Computed values

Cu2InAlS4 [I-4] was studied in GW (G₀W₀@r²SCAN), where its theoretical E_g equals 2.06 eV.